DFT results

Within r²SCAN, PbFe₄TeO₉ (Pmc2₁) is found to have a volume of 14 Å³/atom.